Simulation summary

formula & symmetry & case & functional & calculated band-gap energy [eV] \\
\hline
Fr2MoAgCl6 & Fm-3m & - & DFT (r2SCAN) & 1.57 \\
Hg2SiGeTe2 & Pm & - & hybrid DFT (HSE06) & 0.00 \\
CO2 & P43212 & - & DFT-LDA & 6.52 \\
NbWRu6Si4 & I4/mmm & at 4 GPa & DFT (PBEsol) & 0.00 \\
Hf2AlO & P63/mmc & - & hybrid DFT (HSE06) & 0.00 \\
Ni8Sn & I4/mmm & - & r²SCAN+SOC & 0.00 \\
Ba2HfZrN4 & I-4 & - & DFT (PBEsol) & 2.18 \\
BaSr3Mg2P4 & Cm & - & GLLB-SC & 2.65 \\